First-principles data

SnSb4Se7 (space group P21/m) by r²SCAN+rVV10 -> cell parameter a 11.63 Å, length of lattice vector b 4.018 Å, c 14.79 Å